Computed values

At the r²SCAN level, a neutral palladium-on-magnesium antisite defect in Mg3Y3PdGa2 (space group No. 157) (27 atoms per supercell) shows a density of states within about 0.4 eV of the Fermi energy of 0.730 states/eV per atom.